Within vdW-DF-cx, PdZn in Pmmn, No. 59 is found to have an electronic density of states near the Fermi level (within about 0.2 eV) of 0.322 states/eV per atom and an avg. Fermi velocity vF of 8.435 10⁵ m/s. Within SevenNet-0 (machine-learned potential), ordered Sc₂Sn₀.₅Si₀.₅S in I4̄m2, No. 119 is found to have a volume of 21 Å^3/atom. Within SG4, Sc₂Ti₂BiSb in Cmmm, No. 65 is found to have a volume of 21 Å^3/atom. Ba₂SnBi₅ in I4mm, No. 107 was studied in PBEsol, where its compression modulus equals 37 GPa. LaCoSi₂ in Cmcm, No. 63 was studied in PBEsol+DMFT, where its largest long-lived d-shell local moment in the paramagnetic state equals 0.130 μB, its largest instantaneous d-shell magnetic moment equals 1.366 μB and its quasiparticle mass renormalisation equals 1.208. Within r2SCAN+rVV10, FePt₃ in I4/mmm, No. 139 ((001) in-plane biaxial strain of -1.5%) is found to have a magnetic moment per atom of 1.1 Bohr magnetons per atom. In experiments on unstrained FePt3 (disordered fcc, Fm-3m), the saturation moment per atom is 1 μB (disordered by cold working, low temperature). Within r2SCAN+D3(BJ), MnPdO₄ in C2/m, No. 12 (remark: doubtful) is found to have a hole conductivity effective mass (directional harmonic mean) of 2.709 m_e. zircon-type GdVO₄ (biaxially strained by +1.5% in the (100) plane, cell otherwise fixed) was studied in PBEsol, where its magnetic moment per atom equals 1.2 Bohr magnetons per atom. Within r²SCAN, WPt₄Ag₃ in I4/mmm, No. 139 is found to have a computed energy band gap of 0.0 eV. α-NiMoO₄ (biaxially strained by +2.4% in the (001) plane, cell otherwise fixed) was studied in HISS (remark: doubtful), where its electron effective mass m* equals 3.63 m_e. Within r²SCAN, Pb3Ge3Si2 in R3m (on the lattice of Sn3Ge3Si2) is found to have a nearest-neighbor distance averaged over all atoms of 2.538 Å and a mean Pb-site bond distance (CN = 4) of 2.733 Å. Within PBEsol, ZrCu₂Pb in P6₃/mmc, No. 194 is found to have a ΔHf of -0.1 eV per atom. CoSnBi in R3̄m, No. 166 was studied in r2SCAN+D3(BJ), where its volume equals 21 Å^3/atom. Within r2SCAN+D3(BJ), TaWMoS₆ in Cm, No. 8 is found to have a volume of 18 Å^3/atom. Within SevenNet-l3i5 (machine-learned potential), CaCuO2 in Cmmm (+0.5% uniaxial strain along [001]) is found to have a strain-induced change in total energy of 0.161 meV atom⁻¹ and an applied uniaxial stress (σ > 0 for tension) of 0.848 GPa. Within HSE12, PdTeO₃ in P2₁/m, No. 11 is found to have a threshold energy for strong absorption (10 per micrometer) of 3.837 eV, a reflectance R at λ = 589 nm of 15.44 %, a refractive index at 589 nm of 2.295, a k (589 nm) of 0.000, a refractive index at 193 nm of 2.611 and a k (193 nm) of 1.571. Fe₄CoNi₁₅ in P4/mmm, No. 123 was studied in HSE06 (remark: doubtful: it includes the strain energy of another functional's geometry), where its ΔHf equals -0.2 eV per atom. Within PBEsol, CrNi2S4 in P-1 (remark: not the ground state) is found to have a volume of 14 Å^3/atom. RePd₅Si in P4/mmm, No. 123 was studied in r²SCAN, where its a-axis length equals 3.939 Å, its unit-cell edge length c equals 6.833 Å, its ρ_calc equals 11.69 g/cc and its nearest-neighbor distance averaged over all atoms equals 2.537 Å. Within PET-OMat-S (machine-learned potential), Sn5Se4Te in Immm is found to have a volume of 29 Å^3/atom. Within r²SCAN, CaMg₂As₂O₈ in R3̄, No. 148 is found to have a volume of 12 Å^3/atom. Within MS-PBEl, MgAl₂Nb₆C₃ in Cm, No. 8 (Cm-type order, 67% pairs of dissimilar atoms) is found to have an electronic density of states near the Fermi level (within about 0.4 eV) of 0.373 states/eV per atom. HfCl₄ in P2/c, No. 13 (biaxially strained by +2% in the (001) plane, cell otherwise fixed) was studied in PET-MAD-S 1.6+D3(BJ) (machine-learned potential), where its strain-induced change in total energy equals 1.377 meV atom⁻¹ and its avg. in-plane stress (+ = tension) equals 0.366 GPa. CuLaOTe in P4/nmm, No. 129 was studied in MACE-MPA-0 (machine-learned potential), where its volume equals 20 Å^3/atom. A sheet of InI3 was studied in LDA, where its CBM depth below vacuum equals 4.7 eV. Within PBEsol, YLuAu₆ in Pmm2, No. 25 (under uniaxial strain of -0.75% in the [001] direction) is found to have a volume of 19 Å^3/atom. Within HSE06, 21R-SiC in R3m, No. 160 (applied [11̄00]–[112̄0] shear of +6.75%) is found to have a computed energy band gap of 2.1 eV. In the lab, unstrained SiC (21R, R3m) shows a band gap of 2.86 eV (4.2 K, indirect, exciton gap (exciton binding energy not added)). Within HISS, HfMo₃C₂N₂ in R3̄m, No. 166 (remark: doubtful: it relaxed to a cell whose proportions differ from the given one's by over 8%) is found to have a volume of 10 Å^3/atom. Within r²SCAN, ZrNbPd₁₂Sb₂ in I4/mmm, No. 139 (under uniaxial strain of -0.8% in the [100] direction) is found to have a unit-cell edge length c of 7.944 Å, a ρ_calc of 11.11 g/cc, a nearest-neighbor distance averaged over all atoms of 2.779 Å, a shortest center-to-vertex distance in the Zr coordination polyhedron of 2.801 Å, a longest Zr bond length in the first coordination shell of 2.844 Å and a strain averaged over the two transverse directions of 0.314 %. Zn3CdGa2N2O4 in P1 (+1.5% uniaxial strain along [100]) was studied in PET-MAD-S 1.6 (machine-learned potential), where its volume equals 12 Å^3/atom. UGeO₄ in I4₁/amd, No. 141 was studied in r²SCAN, where its magnetic moment per atom equals 0.3 Bohr magnetons per atom. Within HSE06, AcLaTl2Te3Se in Cm (Cm order with 50% unlike pairs) is found to have a computed energy band gap of 1.8 eV.